DFT results

amorphous indium zinc oxide with an atomic In:Zn ratio of 5:1, In atom (bonded to 5 O; 3.83 Å from the defect) at an O vacancy holding one H (charge +1; as H on metal; the missing O was bonded to 4 In; nearest metals In at 2.0 Å, In at 2.3 Å, In at 2.5 Å, In at 2.9 Å and Zn at 3.4 Å) by HSE06 on r2SCAN geometries (remark: such values missed their lab check, which had only other elements; a learned potential made the glass) -> nuclear quadrupole interaction constant C_Q(¹¹⁵In) -294 MHz